{"compound": "Au2In3", "space_group": "P-3m1, no. 164", "method": "HSE", "density of states within about 0.4 eV of the Fermi energy [states/eV per atom]": 0.319}
{"compound": "ordered In0.75Ga0.25Bi", "space_group": "P-43m, no. 215", "system": "point defect Ge_Ga, 1 out of 4", "method": "r²SCAN+SOC", "density of states within about 0.4 eV of the Fermi energy [states/eV per atom]": 0.372}
{"compound": "Sc3CoIn", "space_group": "P63/mmc", "system": "Ni substituting for Co, 1 in 6", "method": "GGA-PBEsol", "density of states within about 0.4 eV of the Fermi energy [states/eV per atom]": 0.845}
{"compound": "Mg7InCu2Ga2", "space_group": "P1", "system": "middle pair", "method": "r²SCAN", "density of states within about 0.4 eV of the Fermi energy [states/eV per atom]": 0.337}
{"compound": "Mn5Al8", "space_group": "R3m, no. 160", "system": "point defect Cu_Al (next to 8 Al and 4 Mn), 1 out of 16", "method": "GGA-PBEsol", "remark": "doubtful", "density of states within about 0.4 eV of the Fermi energy [states/eV per atom]": 0.675, "spin polarization near E_F [%]": -15.81, "total spin magnetic moment of the cell [μB]": 4.112, "largest atomic spin magnetic moment [μB]": 1.273}
{"compound": "Zr2NbMoS8", "space_group": "Imm2, no. 44", "method": "r²SCAN+rVV10", "density of states within about 0.4 eV of the Fermi energy [states/eV per atom]": 0.287}
{"compound": "Ge10Si5C", "space_group": "Pm, no. 6", "system": "point defect Al_Ge (site 3 of 10), 1 out of 20", "method": "GFN1-xTB (tight binding)", "density of states within about 0.4 eV of the Fermi energy [states/eV per atom]": 0.154}
{"compound": "Ba2SnBiO6", "space_group": "Fm-3m, no. 225", "system": "neutral point defect V_Ba, 40-atom host supercell", "method": "AM05", "remark": "doubtful", "density of states within about 0.4 eV of the Fermi energy [states/eV per atom]": 0.085}
{"compound": "L12 TiPt3", "system": "point defect Sn_Pt, 1 out of 24", "method": "GGA-PBEsol", "density of states within about 0.4 eV of the Fermi energy [states/eV per atom]": 0.931}
{"compound": "La2Au4GaGe3", "space_group": "P-4m2", "system": "Cu substituting for Ga, 1 in 4", "method": "GGA-PBEsol", "density of states within about 0.4 eV of the Fermi energy [states/eV per atom]": 0.373}
{"compound": "Zr3Ru4Ga", "space_group": "C2/m, no. 12", "method": "r²SCAN+rVV10", "density of states within about 0.4 eV of the Fermi energy [states/eV per atom]": 0.383}
{"compound": "ordered Sn0.4Si0.1Ge0.5", "space_group": "Cm, no. 8", "system": "neutral point defect V_Sn (site 3 of 4), 30-atom host supercell", "method": "r²SCAN+SOC", "density of states within about 0.4 eV of the Fermi energy [states/eV per atom]": 0.204}